DFT results

formula  symmetry  case  method  remark  result  experiment
Er₂DyCo₃Al₈  Immm  -  DFT-PBE  -  a 4.172 Å; unit-cell edge length b 9.703 Å; c-axis length 12.12 Å  -
Tl2Pb2CuO6  I4/mmm  -  DFT-PBE  -  V/N 15.5 A^3/atom  -
wurtzite mercury telluride  P6₃mc  -  DFT-PBEsol  -  C44 11.48 GPa; Poisson's ratio (Hill) 0.351; polycrystalline longitudinal sound velocity 2.762 km s⁻¹; transverse elastic wave velocity in the polycrystal 1.322 km s⁻¹; Debye characteristic temperature from elastic data 135.9 K  HgTe (F-43m): Poisson's ratio 0.35 (290 K, Hill average from single-crystal stiffnesses), longitudinal speed of sound 2.76 km/s (298 K), Debye temperature 141.5 K
Mg₃Zn₅O₈  Cm  (100) biaxial strain, ε = -2.25%  DFT-PBEsol  -  a 11.91 Å; unit-cell edge length b 3.188 Å; c-axis length 11.01 Å; D_calc 4.725 g/cm3; mean distance to the closest neighbouring atom 1.955 Å; shortest bond length from Zn to its first coordination sphere 1.952 Å  -
Mn2SSe  C222  +3.38% shear strain between [001] and [100]  TPSS  -  largest local spin magnetic moment μ_spin 4.095 Bohr magnetons  -
molybdenum ditelluride  -  2D form, biaxial in-plane strain ε = +2.4%  DFT (LDA)  -  strain-induced change in total energy 13.42 meV atom⁻¹; average in-plane stress (tensile positive) 2.524 N/m  -
lead titanate  Amm2  (001) biaxial strain, ε = +2%  MACE-MPA-0 (machine-learned potential)  -  strain-induced change in total energy 9.112 meV atom⁻¹; average in-plane normal stress (+ tensile, − compressive) 5.394 GPa  -
Ba₂SbF  P4/mmm  -  RPBE  -  hole eff. mass (directional harmonic avg.) 0.095 m₀; polycrystalline shear modulus in the Voigt-Reuss-Hill approximation 20.84 GPa; polycrystalline Young's modulus (Hill) 51.79 GPa; C11 63.86 GPa; C12 32.34 GPa  -
NiCu₂Al  F4̄3m  6 GPa  DFT-r2SCAN  -  DOS within ~0.2 eV of EF 0.374 states/eV per atom; mean carrier speed at the Fermi energy 8.525 10⁵ m/s  -
AuTe₂I  Pmma  uniaxial strain ε = -1.6% along [010]  DFT-PBEsol  doubtful  DOS within ~0.2 eV of EF 0.105 states/eV per atom  -
Hf2GeSiO8  Pm  -  DFT-PBEsol  -  V/N 10.5 A^3/atom  -
GaSc₅N₆  P6̄m2  -  DFT (LDA)  -  V/N 12.4 A^3/atom  -
Ge₇Si  Amm2  -  r²SCAN+D3(BJ)  -  V/N 22.2 A^3/atom  -
cubic rubidium hexaiodotellurate  -  -  DFT-PBE  without LO-TO splitting  highest phonon wavenumber at q = 0 (without LO–TO splitting) 157 1/cm  -
YTi2NbO8  I-4  -  DFT-PBEsol  -  V/N 10.7 A^3/atom  -
WSiC₂  P6₃mc  -  DFT-r2SCAN  doubtful: it includes the strain energy of another functional's geometry  E_f 0.24 eV/atom  -
SrSnS₃  R3m  -  DFT-PBEsol  -  V/N 23.4 A^3/atom  -
ZrCuSi₂  P4/nmm  -  PET-MAD-S 1.6 (machine-learned potential)  -  lowest zone-centre optic mode frequency (negative when imaginary) 142.9 1/cm  -
AgCuTa₂O₆  R32  uniaxial strain ε = -0.5% along [0001]  DFT-PBEsol  -  a 5.324 Å; c-axis length 13.99 Å; D_calc 9.131 g/cm3; mean distance to the closest neighbouring atom 2.025 Å; shortest bond length from Ag to its first coordination sphere 2.260 Å; longest Ag bond length in the first coordination shell 2.260 Å  -
Y2Zr2O7  Fd-3m  -  DFT-PBEsol  -  E_f -3.55 eV/atom  Y2Zr2O7 (Fm-3m): formation enthalpy -985.18 kcal/mol (298 K)
NbWTe₄  -  2D form, uniaxial strain εxx = +1%, x ∥ shortest lattice vector  DFT (LDA)  doubtful: the average over energy may be far from the value at the Fermi level itself, and can even change the other way  DOS within ~0.2 eV of EF 0.678 states/eV per atom  -
Al₂GaP₂As  P3m1  -  PET-MAD-S 1.6 (machine-learned potential)  -  V/N 21.2 A^3/atom  -
AgIn₂  C2/m  -  PET-OMat-S (machine-learned potential)  doubtful: it relaxed to a cell whose proportions differ from the given one's by over 8%  E_f 0.02 eV/atom  -
B₄N₃As  P6̄m2  -  PBE+D3(BJ)  -  calculated bandgap energy 0.35 eV  -